{"formula": "reaction Cu(P(CH3)3)(acac)(g) + 3 Al(C2H5)3(g) → CuAl2(s) + Al(C2H5)2(acac)(g) + P(CH3)3(g) + 7/2 C2H4(g) + 7/2 C2H6(g)", "case": "acac: acetylacetonate", "xc": "CCSD(T) with measured sublimation enthalpies and rev-vdW-DF2's formation energy of the solid", "enthalpy of reaction at 298 K [eV]": -2.34}